Calculated properties

GGA-PBEsol predicts that Na on C's site in 3C-SiC (F-43m) (charge +2, 1 unpaired electron, Na relaxed off the site) (remark: its small supercell probably lowers the symmetry; from a small supercell, whose images affect the defect strongly) has a sodium–silicon separation (2 closest Si atoms neighbouring Na or its initial position) of 2.30 Å and a Na···Si contact distance for the 3rd to 4th closest of the Si atoms adjacent to Na or to its site before relaxation of 2.63 Å.